Computed values

1. LaPdSb₂, (100) surface slab, thickness: approx. 9 Å: optPBE-vdW WF 3.92 eV